[MACE-MPA-0 (machine-learned potential)] MgZn5CdS7 (Cm): wavenumber of the lowest-lying optical phonon at the Brillouin zone centre (negative if imaginary) = 41.43 cm^-1
[r2SCAN meta-GGA] SrZn3In (I4mm): compression modulus = 52 GPa